According to r2SCAN, Zr2Ni17 (space group R-3m) has an electric field gradient (EFG) V$_{zz}$ at zirconium nuclei of 3.87 ×10²¹ V/m², a quadrupole asymmetry parameter for zirconium of 0.00, an unsigned quadrupole coupling constant (QCC) of Zr of 16.5 MHz and a maximum zirconium nuclear quadrupole resonance (NQR) frequency of 4.94 MHz.

According to r²SCAN shifted to the HSE06 gap, rhombohedral HfH$_2$Se (space group R3m) has a long-wavelength refractive index of 3.59, an optical dielectric constant of 12.9, a n at 589 nm of 3.19, a static electronic birefringence of 0.573, a Δn at 589 nm of 0.553 and a direct absorption edge (α = 1 μm⁻¹) of 1.32 eV.

At the r²SCAN+rVV10 level, tetragonal In$_2$Se$_3$ (diindium triselenide) (space group I4$_1$md) shows an electric field gradient (EFG) V$_{zz}$ at indium nuclei of -9.61 ×10²¹ V/m², a quadrupole asymmetry parameter for indium of 0.43, an unsigned quadrupole coupling constant (QCC) of In of 179 MHz and a maximum indium nuclear quadrupole resonance (NQR) frequency of 29.5 MHz.

At the r²SCAN+rVV10 shifted to the HSE06 gap level, cubic Li$_3$(NH$_3$)$_{12}$AsSe$_4$ (space group I$\bar{4}$3m) shows a direct absorption edge (α = 10 μm⁻¹) of 3.52 eV, a linear absorption coefficient (direct transitions, 589 nm) of 0.00 per μm and an ideal solar cell efficiency for a 0.5 μm thick absorber with direct absorption only of 1.1 %.

According to r2SCAN, orthorhombic Mg$_8$Ga$_3$Sn$_2$ (space group Cmmm) has a L* value of 83, a CIE a* of 0.00, a b* value of -3 and a CIE 1976 a,b chroma of 3.

According to r²SCAN+rVV10 shifted to the HSE06 gap, rhombohedral TlZn$_2$NpBr$_8$ (space group R$\bar{3}$) has a long-wavelength refractive index of 1.89, an optical dielectric constant of 3.56, a n at 589 nm of 1.93, a static electronic birefringence of 0.023, a Δn at 589 nm of 0.026 and an Abbe number of 32.

According to r2SCAN, orthorhombic Ba$_3$Au$_2$Ge$_2$ (space group Immm) has a density of states at the Fermi energy including spin-orbit interaction of 0.54 per eV per atom.

At the r2SCAN level, orthorhombic AgAuF$_4$ (silver tetrafluoroaurate) (space group Fddd) shows an a-axis hole mass m$_h$,a of 3.5 m₀, a m$_h$* (∥ c) of 11 m₀ and a b-axis hole mass m$_h$,b of 23 m₀.

At the r²SCAN+U+rVV10 level, Na6FeBr2Cl6 (space group Fm-3m) shows a mean Fe spin magnetic moment including the spin polarization it induces of 4 Bohr magnetons.

At the r²SCAN+rVV10 level, tetragonal BaMgAgSb$_2$ (space group I$\bar{4}$m2) shows a Ba 5d PDOS at E$_F$ (states/eV/Ba atom) of 0.22, an Ag 4d PDOS at E$_F$ (states/eV/Ag atom) of 0.10, a Sb 5s PDOS at E$_F$ (states/eV/Sb atom) of 0.026 and a Sb 5p PDOS at E$_F$ (states/eV/Sb atom) of 0.66.

According to r2SCAN, monoclinic SrCa$_4$Au$_2$ (space group P2$_1$/m) has a DOS at E$_F$ of 0.83 per eV per atom.

According to r2SCAN, tetragonal BaLaB$_{12}$ (space group P4/mmm) has a Ba 5d PDOS at E$_F$ (states/eV/Ba atom) of 0.13, a La 5d PDOS at E$_F$ (states/eV/La atom) of 0.32, a La 4f PDOS at E$_F$ (states/eV/La atom) of 0.098 and a B 2p PDOS at E$_F$ (states/eV/B atom) of 0.046.

According to r²SCAN+rVV10, RbCe2CuTe4 (space group Cmcm) has a normalized first moment of the occupied Cu 3d projected density of states about the VBM of -2.14 eV, a n(Te 5s) per atom summed over filled states of 1.7, a normalized first moment of the occupied Te 5s projected density of states about the VBM of -10.78 eV, a n(Te 5p) per atom summed over filled states of 4.7 and a normalized first moment of the occupied Te 5p projected density of states about the VBM of -2.39 eV.

According to r2SCAN, Ba3In2Sn4 (space group C2/m) has a Ba 5d PDOS at E$_F$ (states/eV/Ba atom) of 0.11, an In 5s PDOS at E$_F$ (states/eV/In atom) of 0.020, an In 5p PDOS at E$_F$ (states/eV/In atom) of 0.034, a Sn 5s PDOS at E$_F$ (states/eV/Sn atom) of 0.009 and a Sn 5p PDOS at E$_F$ (states/eV/Sn atom) of 0.15.

According to r2SCAN, Ru2GaP (space group P4/mmm) has a Ru 4d PDOS at E$_F$ (states/eV/Ru atom) of 0.23, a Ga 4s PDOS at E$_F$ (states/eV/Ga atom) of 0.024, a Ga 4p PDOS at E$_F$ (states/eV/Ga atom) of 0.081 and a P 3p PDOS at E$_F$ (states/eV/P atom) of 0.071.

At the r2SCAN level, NbGe2 (space group I4/mmm) shows a mean atomic volume of 16 Å³ per atom.